Calculated properties

Formula & Space group & System & Method & Result \\
\hline
rhombohedral Al$_2$PSb & R3m & -1% isotropic strain within the (10$\bar{1}$0) plane & PBEsol & energy relative to the unstrained structure 2.093 meV per atom; ⟨σ$_∥$⟩ (tension positive) -1.339 GPa \\
trigonal magnesium zinc oxide (MgZn$_3$O$_4$) & P3m1 & uniaxial strain ∥ [1$\bar{1}$00]: +1.6%, transverse dimensions constant & PET-OMAD-S+D3(BJ) (machine-learned potential) & energy relative to the unstrained structure 1.818 meV per atom; stress along the uniaxial loading direction (positive for tension) 3.133 GPa \\